Simulation summary

Ti3TcZn2 (P4/mmm)
functional: r²SCAN
D(EF): 0.55 per eV per atom

Y8RhGe3Te4 (R-3m)
functional: r²SCAN+rVV10
D(EF): 0.44 per eV per atom

PuZnPN (R-3m)
functional: r²SCAN
D(EF): 0.58 per eV per atom

Ti4Ru3Al (Pmmm)
functional: r²SCAN
D(EF): 0.40 per eV per atom